When a BiNbO4(010)/GaP(110) heterostructure is calculated with r2SCAN+rVV10 with HSE06 band edges, the valence band offset of BiNbO4 with respect to GaP is -1.37 eV and the conduction band offset of BiNbO4 with respect to GaP is 0.559 eV. When a monoclinic BiVO4(110)/Si(111) heterostructure is calculated with r2SCAN+rVV10 with HSE06 band edges, the valence band offset of BiVO4 with respect to Si is -2.31 eV and the conduction band offset of BiVO4 with respect to Si is -0.285 eV.